DFT results

| crystal | case | method | remark | result |
|---|---|---|---|---|
| polar orthorhombic (Pca21) ZrO2 with Y on 6.25% of the cation sites and Ta on 6.25% of the cation sites | (001) film at +2% biaxial strain, one quasi-random Zr28Y2Ta2O64 cell, uniform polarization reversal through the tetragonal structure | r2SCAN+rVV10 | the band's highest image may be no saddle; the tetragonal structure is no minimum here, so the path may pass by others | volume per cation site at the transition state 35.09 Å3; theoretical E_g (at the transition state) 4.43 eV |
| planar-constrained hexagonal h-AlN with 33.3% of the cations replaced by Gd | Al32Gd16N48 SQS supercell, one configuration, coherent with wurtzite (0001) at -2% biaxial strain | r2SCAN+rVV10 | - | unit-cell volume per cation site 25.21 Å3; unit-cell c/a ratio 1.646; σ_in-plane, mean (+ tensile, − compressive) -19.6 GPa |
| zinc-blende-type AlN alloyed with Er at a cation fraction of 16.7% | zero external stress, random alloy modelled by one Al40Er8N48 SQS | r2SCAN+rVV10 | - | unit-cell volume per cation site 22.79 Å3 |
| ZrO2 (polar orthorhombic Pca2₁) doped with Y on 6.25% of the cation sublattice and charge-balanced by vacancies on 1.56% of O sites | uniform switching through the tetragonal structure, (111) film, ε_biax = -2%, one quasirandom Zr30Y2O63 cell | r2SCAN+rVV10 | - | volume per cation site at the transition state 33.69 Å3; theoretical E_g (at the transition state) 4.04 eV |
| t-HfO2:Lu (P42/nmc) with 18.8% Lu on the cation sublattice and 4.69% charge-compensating V_O on the O sublattice | zero external stress, random alloy modelled by one Hf26Lu6O61 SQS | r2SCAN+rVV10 | the tetragonal cell is distorted, and is tetragonal only on average; nearer to cubic than to tetragonal | unit-cell volume per cation site 33.13 Å3 |
| calcium-doped ZrO2, antipolar orthorhombic phase (Pbca), 3.12% of cation sites doped, 1.56% of oxygen sites vacant as compensation | lattice-matched to the polar phase's (111) plane under +2% biaxial strain, own minimum-energy orientation, cation disorder from a single Zr31CaO63 SQS | r2SCAN+rVV10 | - | unit-cell volume per cation site 34.75 Å3; σ_in-plane, mean (+ tensile, − compressive) 7.6 GPa |
| wurtzite AlN with substitutional Be on 12.5% of cations, charge-compensated by N vacancies on 4.17% of the N sublattice | zero external stress, random alloy modelled by one Al42Be6N46 SQS | r2SCAN+rVV10 | - | unit-cell volume per cation site 20.41 Å3; unit-cell c/a ratio 1.598; mean u parameter 0.3835 |
| planar-constrained hexagonal h-GaN with 50% of the cations replaced by Sc | Ga24Sc24N48 SQS supercell, one configuration, coherent with wurtzite (0001) at -1% biaxial strain | r2SCAN+rVV10 | - | unit-cell volume per cation site 23.11 Å3; unit-cell c/a ratio 1.421; σ_in-plane, mean (+ tensile, − compressive) -22.8 GPa |
| antipolar orthorhombic (Pbca) HfO2 | clamped to the polar phase's (001) plane at -2% biaxial strain, in its own lowest orientation | r2SCAN+rVV10 | - | unit-cell volume per cation site 32.93 Å3; σ_in-plane, mean (+ tensile, − compressive) 0.6 GPa |
| scandium-doped ZrO2, antipolar orthorhombic phase (Pbca), 6.25% of cation sites doped, 1.56% of oxygen sites vacant as compensation | lattice-matched to the polar phase's (111) plane under +1% biaxial strain, own minimum-energy orientation, cation disorder from a single Zr30Sc2O63 SQS | r2SCAN+rVV10 | - | unit-cell volume per cation site 34.12 Å3; σ_in-plane, mean (+ tensile, − compressive) 4.2 GPa |
| Al/Nb co-substituted Pca2₁ ZrO2 (Al on 12.5% of cation sites, Nb on 12.5% of cation sites) | stress-free, one SQS (Zr24Al4Nb4O64), homogeneous switching, polar layers become spacers and spacers become polar | r2SCAN+rVV10 | - | volume per cation site at the transition state 33.43 Å3; theoretical E_g (at the transition state) 3.53 eV |
| wurtzite AlN with Mg on 16.7% of the cation sites and Ta on 8.33% of the cation sites | stress-free, one quasi-random Al36Mg8Ta4N48 cell | r2SCAN+rVV10 | - | unit-cell volume per cation site 21.99 Å3; unit-cell c/a ratio 1.580; mean u parameter 0.3846 |